Calculated properties

| compound | space group | functional | mean ε2 over 800–2500 nm (interband only, no Drude term) |
|---|---|---|---|
| SrRhSb | P2₁/c, monoclinic | r2SCAN+rVV10 | 26 |
| SrAg₅Te₄ | Immm, orthorhombic | r2SCAN+rVV10 | 6.2 |
| TaCrPt₂ | P4/mmm, tetragonal | r²SCAN | 31 |
| TaPt2Cu | Pmmn | r²SCAN | 21 |
| Nb₅Ga₁₃ | Cmmm, orthorhombic | r²SCAN | 17 |
| AcOs2Si2 | I4/mmm | r²SCAN | 20 |
| CoIrPt | I4mm, tetragonal | r²SCAN | 79 |
| ScTi₂Pt₂In₃ | Amm2, orthorhombic | r²SCAN | 42 |
| TaCo₃ | R3̄m, rhombohedral | r²SCAN | 31 |
| BaSc2Sb2O | P4/mmm | r2SCAN+rVV10 | 8.1 |
| Ba3Pd4Sn2 | C2/m | r²SCAN | 24 |
| Hf5Zr3 | Pmm2 | r²SCAN | 36 |
| ZrNb₂Pd₉ | I4/mmm, tetragonal | r²SCAN | 19 |
| MoRu5Ga4 | P4/mmm | r²SCAN | 26 |
| Ti₃Ir₂Ga | P4/mmm, tetragonal | r²SCAN | 29 |
| VCuAl₂ | P4/mmm, tetragonal | r²SCAN | 29 |
| SrCa₂YRh | P4/mmm, tetragonal | r²SCAN | 28 |
| ScPtSi | Pnma, orthorhombic | r²SCAN | 25 |
| FePd₂ | P3̄m1, trigonal | r²SCAN | 29 |
| TaNb₁₄Ga | P4/mmm, tetragonal | r²SCAN | 54 |
| YCu₂B₂C | I4/mmm, tetragonal | r²SCAN | 16 |
| Pb2P3O10 | Cm | r²SCAN | 2.0 |
| Co₂NiAl | I4̄m2, tetragonal | r²SCAN | 15 |
| YbGa6 | P4/nbm | r²SCAN | 36 |
| ScRhInAl₄ | P4/mmm, tetragonal | r²SCAN | 19 |
| La₂Rh₄ZnGa₃ | P4̄m2, tetragonal | r²SCAN | 40 |
| ScZnGa₂ | Cmcm, orthorhombic | r²SCAN | 33 |
| LaGa₄Al₂ | Immm, orthorhombic | r²SCAN | 39 |
| TiTaP₂ | P3̄m1, trigonal | r²SCAN | 30 |
| Ta5Ru4Rh | P4/mmm | r²SCAN | 42 |
| TaRhIrGa | I4̄m2, tetragonal | r²SCAN | 28 |
| Ni5Ir | Cmmm | r²SCAN | 59 |